Simulation summary

MgZn [Cmcm] by r²SCAN -> ΔE_f -0.10 eV per atom [measured: MgZn (phase not stated): formation enthalpy = -4 kcal/mol (298 K)]
Sr2Rh4IrSn3 [No. 115] by r²SCAN -> ΔE_f -0.52 eV per atom
V2Al5 [No. 127] by r²SCAN -> ΔE_f -0.25 eV per atom
Ca2MnP2 [Ibam] by r²SCAN -> ΔE_f -1.19 eV per atom
Y8Ga3Se4S [No. 166] by r²SCAN -> ΔE_f -1.58 eV per atom
Sc3CoPt2 [No. 65] by r²SCAN -> ΔE_f -1.01 eV per atom
La2Au3GaGe4 [No. 115] by r²SCAN -> ΔE_f -0.61 eV per atom
Cs2Y2PaS6 [No. 12] by r2SCAN+rVV10 -> ΔE_f -2.11 eV per atom
baria [No. 194] by r²SCAN -> ΔE_f -2.75 eV per atom [measured: BaO (Fm-3m): formation enthalpy = -126 kcal/mol, or -2.73 eV/atom (298 K)]
RbNaLiSb [R3m] by r2SCAN+rVV10 -> ΔE_f -0.56 eV per atom
KCaBiCl6 [P-31c] by r2SCAN+rVV10 -> ΔE_f -2.00 eV per atom
Ca2(O2)Cl3 [C2/m] by r²SCAN -> ΔE_f -2.17 eV per atom
AgNTe2 [Cmmm] by r2SCAN+rVV10 -> ΔE_f 0.06 eV per atom
C16H17NSi [No. 11] by r2SCAN+rVV10 -> ΔE_f -0.06 eV per atom
BaAu4Ge3 [No. 123] by r²SCAN -> ΔE_f -0.28 eV per atom
ScPd3Au2 [Cmmm] by r²SCAN -> ΔE_f -0.65 eV per atom
La3YPd12 [No. 123] by r²SCAN -> ΔE_f -0.83 eV per atom
TiAu3Zn [C2/m] by r²SCAN -> ΔE_f -0.31 eV per atom
KSr2AcS4 [No. 10] by r2SCAN+rVV10 -> ΔE_f -2.30 eV per atom
BaMg6In2 [No. 123] by r²SCAN -> ΔE_f -0.22 eV per atom
BaAu2Si [No. 6] by r²SCAN -> ΔE_f -0.58 eV per atom
SrLaCuAlO5 [No. 57] by r2SCAN+U -> ΔE_f -2.91 eV per atom
Li5Cu3Ni2O10 [No. 2] by r2SCAN+U -> ΔE_f -1.37 eV per atom
Rb3NaAu2Sb2 [No. 6] by r2SCAN+rVV10 -> ΔE_f -0.53 eV per atom
Ta4GaSi [No. 124] by r²SCAN -> ΔE_f -0.47 eV per atom
Ca2Sb [No. 139] by r2SCAN+rVV10 -> ΔE_f -1.07 eV per atom
LiGdMnO3 [No. 63] by r2SCAN+U -> ΔE_f -2.45 eV per atom
K2Pu2Cl7 [No. 65] by r2SCAN+U -> ΔE_f -2.36 eV per atom
Pd2Ag3Au2 [No. 12] by r²SCAN -> ΔE_f -0.11 eV per atom
Ba3SrPt2 [C2/m] by r2SCAN+rVV10 -> ΔE_f -0.66 eV per atom
Ti2NbN3 [No. 71] by r²SCAN -> ΔE_f -1.67 eV per atom
C3H7NNiO7 [No. 19] by r2SCAN+U+rVV10 -> ΔE_f -0.86 eV per atom